{"compound": "Ga6Ca5O14", "space_group": "Cmc21, no. 36", "method": "r2SCAN", "remark": "signs depend on the cell's orientation", "piezoelectric coefficient e15 [C m⁻²]": -0.03, "piezoelectric coefficient e24 [C m⁻²]": -0.10, "piezoelectric coefficient e31 [C m⁻²]": 0.11, "piezoelectric coefficient e32 [C m⁻²]": -0.09, "piezoelectric coefficient e33 [C m⁻²]": 0.03}
{"compound": "Rb3NbO8", "space_group": "I-42m, no. 121", "method": "r2SCAN", "remark": "signs depend on the cell's orientation", "piezoelectric coefficient e14 [C m⁻²]": -0.10, "piezoelectric coefficient e36 [C m⁻²]": -0.37}